Calculated properties

Li adatom on free-standing monolayer 2H-MoSe2 by dielectric-dependent range-separated hybrid r2SCAN (remark: such values missed their lab check) → (+/0) CTL above the VBM 1.71 eV, (+/0) CTL below the CBM 0.73 eV, vacuum-aligned ε(+1/0) -4.28 eV
free-standing (110) film of 11 cation layers cut from zinc blende (F-43m) ZnO, indexed on a 4.5 × 4.5 × 4.5 Å cell, bare by one-shot HSE06 on r2SCAN+rVV10 orbitals and geometries (remark: this method missed its lab check; the k-mesh can miss a band edge) → IP (bulk VBM, average of both sides) 7.25 eV
O vacancy in amorphous Ta2O5 stack with TiN(001) electrodes and 5.2 extra O per nm², 8.4 Å from the electrode's outer plane at interface 2, in the amorphous Ta2O5, at a site bonded to 3 Ta, 8.6×10¹³ per cm² by DFT-HSE06 (remark: one site in one model) → defect charge q for the Fermi level at that of the electrode 2 e, number of electrons the electrode gains from the defect, from Bader analysis 0.60, smallest Ta-Ta separation across the vacancy 3.44 Å
amorphous gallium-zinc oxide (1:1 Ga:Zn), Zn atom (neighbours O at 1.99, 2.05, 2.06 and 2.21 Å; H at 1.72 Å; nearest metal Zn at 2.91 Å; 1.72 Å from the defect) at interstitial H (charge -1; as H on metal; nearest metals Zn at 1.7 Å, Zn at 1.8 Å, Ga at 2.5 Å, Zn at 3.1 Å and Ga at 3.3 Å) by LAK ΔSCF on r2SCAN geometries (remark: not checked against measurements; a learned potential made the glass; usually not the lowest form at this charge; without the cell's charged background, about 0.2 eV higher per unit of positive charge) → Zn 2p binding energy relative to the average for zinc in the defect-free film -0.51 eV
amorphous In-Ga-Zn-O (In:Ga:Zn = 2:3:1), Ga atom (neighbours O at 1.82, 1.83 and 1.88 Å; H at 1.54 Å; nearest metal Ga at 2.95 Å; 1.54 Å from the defect) at an O vacancy holding one H (charge -1; as H on metal; the missing O was bonded to 1 In and 2 Ga; nearest metals Ga at 1.8 Å, Ga at 1.8 Å, In at 2.1 Å, Ga at 3.6 Å and Ga at 3.6 Å) by LAK on r2SCAN geometries (remark: such values missed their lab check; a learned potential made the glass; it may ionize in a larger cell; metals trap two of the electrons, and in HSE06 such forms are almost never as stable as charge +1) → quadrupole interaction constant C_Q of the ⁷¹Ga nucleus -15.4 MHz, quadrupolar asymmetry parameter ηQ 0.77
an isolated pair of neutral Zn and Kr atoms, lowest electronic state found, relative to the separate atoms by scalar-relativistic r2SCAN (remark: not checked against measurements) → V(r = 0.6 Å) 976.4 eV, V(r = 0.7 Å) 557.3 eV, V(r = 0.8 Å) 317.3 eV, V(r = 0.9 Å) 190.2 eV, V(r = 1 Å) 119.6 eV, V(r = 1.1 Å) 77.81 eV
gas-phase reaction CH3CH2SH + Si(O)(OSiH3)2 → Si(OH)(OSiH3)2(SCH2CH3), second reactant: a molecular model of a silanone, which is an Si=O; surface modeled: silica by ωB97M-V//ωB97X-D3(BJ) (remark: not checked against measurements) → enthalpy change from reactants to products at 298 K -245.2 kJ mol⁻¹, reaction Gibbs energy ΔrG at 100 °C and 1 bar -176.6 kJ mol⁻¹, reaction Gibbs energy ΔrG at 200 °C and 1 bar -157.8 kJ mol⁻¹, reaction Gibbs energy ΔrG at 300 °C and 1 bar -139.1 kJ mol⁻¹, reaction Gibbs energy ΔrG at 400 °C and 1 bar -120.5 kJ mol⁻¹
Ga2O3 with an amorphous structure, O atom (bonded to 3 Ga; 3.14 Å from the defect) at an O vacancy (charge 0; the missing O was bonded to 3 Ga; nearest metals Ga at 1.3 Å, Ga at 1.8 Å, Ga at 1.9 Å, Ga at 3.2 Å and Ga at 3.4 Å) by DFT-r2SCAN (remark: such values missed their lab check; a learned potential made the glass; includes a lasting rearrangement of the glass) → ¹⁷O quadrupolar coupling constant C_Q 5.44 MHz, quadrupolar asymmetry parameter ηQ 0.16